formula; symmetry; case; method; remark; result
AgNaK4Cl6; Cmmm; -; DFT-PBE; doubtful; orientationally averaged effective hole mass (harmonic average) 1.905 m0
HgBaO2; R-3m; +2.4% uniaxial strain parallel to [1-100]; DFT-PBE; doubtful; orientationally averaged effective hole mass (harmonic average) 1.354 m0
ZnMgTe2; P3m1; (0001) biaxial strain, ε = +2.4%; GLLB-SC; -; orientationally averaged effective hole mass (harmonic average) 0.374 m0
GeHf5N8; I-4; -; mBJ; -; orientationally averaged effective hole mass (harmonic average) 1.691 m0
Cd4MgSe2Te3; I-4m2; -; DFT (LDA); -; orientationally averaged effective hole mass (harmonic average) 0.171 m0
SnZrS3Se; P3m1; (0001) biaxial strain, ε = +0.75%; rev-vdW-DF2; -; orientationally averaged effective hole mass (harmonic average) 0.321 m0
MnTiBa2O6; Fm-3m; -; PBE+U; "not the ground state; doubtful"; orientationally averaged effective hole mass (harmonic average) 1.075 m0
MoW3O12; P4mm; P = 16 GPa; DFT-PBEsol; doubtful; orientationally averaged effective hole mass (harmonic average) 1.575 m0
SnMgS2; -; freestanding sheet, uniaxial ε = +1% along the shortest lattice translation; DFT-PBE; doubtful; orientationally averaged effective hole mass (harmonic average) 1.469 m0
Al12As9SbP2; Pm; +2.4% biaxial strain parallel to (010), zero out-of-plane strain; DFT-PBE; -; "orientationally averaged effective hole mass (harmonic average) 0.233 m0; E(ε) − E(0) 13.30 meV per atom; average in-plane normal stress (+ tensile, − compressive) 3.589 GPa"
Ga2AlIn3Se6; -; freestanding sheet, in-plane εxx = εyy = +1.2%; GLLB-SC; -; orientationally averaged effective hole mass (harmonic average) 2.941 m0
calcite CaCO3; R-3c; +2.25% shear strain between [1-100] and [0001]; DFT-r2SCAN; doubtful; orientationally averaged effective hole mass (harmonic average) 2.626 m0
AlGaN2; P3m1; constrained to the InAlN2 lattice; DFT (LDA); -; orientationally averaged effective hole mass (harmonic average) 0.495 m0
SnHf2GeO8; Cmmm; (001) biaxial strain, ε = +0.5%; SCAN; -; orientationally averaged effective hole mass (harmonic average) 1.770 m0
SrAs2O6; P-31m; -; DFT-r2SCAN; doubtful; orientationally averaged effective hole mass (harmonic average) 3.391 m0
pyrochlore yttrium hafnate; -; -; DFT-PBE; doubtful: the differences between the cells may be largely numerical noise or rounding; orientationally averaged effective hole mass (harmonic average) 0.774 m0